KLiCdTe2 (space group P3m1) by PBEsol → elastic stiffness coefficient c13 13.16 GPa, elastic stiffness coefficient c33 35.23 GPa, elastic stiffness coefficient c44 12.79 GPa, Hill-averaged Poisson ratio 0.270, longitudinal wave speed c_L in a polycrystal 3.040 km/s, S-wave velocity of the polycrystalline material 1.706 km/s
TiRh2Al (space group I4/mmm) by PBEsol → elastic stiffness coefficient c13 173.8 GPa, elastic stiffness coefficient c33 296.3 GPa, elastic stiffness coefficient c44 109.9 GPa, unscreened plasma energy averaged over polarisation directions 4.329 eV, intraband plasma energy for polarisation parallel to the c axis 7.154 eV, direction-averaged ρλ 14.70 10⁻¹⁶ Ω m²
CaLaIr (space group P3m1) by PBEsol → elastic stiffness coefficient c13 18.16 GPa, elastic stiffness coefficient c33 31.12 GPa, elastic stiffness coefficient c44 7.58 GPa, unscreened plasma energy averaged over polarisation directions 1.893 eV, intraband plasma energy for polarisation parallel to the c axis 2.021 eV, direction-averaged ρλ 50.44 10⁻¹⁶ Ω m²
VRuGa (space group I4mm) by PBEsol → elastic stiffness coefficient c13 179.2 GPa, elastic stiffness coefficient c33 258.7 GPa, elastic stiffness coefficient c44 115.3 GPa, unscreened plasma energy averaged over polarisation directions 3.485 eV, intraband plasma frequency ω_p (E ∥ ab) 3.634 eV, intraband plasma energy for polarisation parallel to the c axis 3.164 eV